DFT results

Compound  Case  Theory  Remark  BE(C 1s) relative to E_vac of the surface prior to adsorption (single-line experimental calibration) [eV]
surface-hydroxylated anatase TiO2(001) (4.7 OH_t/nm²)  C atom (in CH3O; bonded to 3 H and O) of the adsorbed product of the step OH* + MeOH → OMe* + H2O, adsorption density 0.78 nm⁻²  HSE06 ΔSCF on r2SCAN+rVV10 geometries  the real surface's full reconstruction is left out; the product may have lower forms  291.70
amorphous HfO2 bearing 6.7 OH groups per square nanometer  C atom (in C6H16HfN2; bonded to 3 H and C; one of 2 alike) of the adsorbed product of the step O-H* + O-Hf(NEtMe)3* → (O)2Hf(NEtMe)2* + HNEtMe (earlier: Hf(NEtMe)4 binds at O-H and loses NEtMe as HNEtMe), adsorption density 0.84 nm⁻²  r2SCAN ΔSCF on r2SCAN+rVV10 geometries  its lab check passed, but had no case like this; one small patch, and a learned potential made the glass; the product may have lower forms  289.27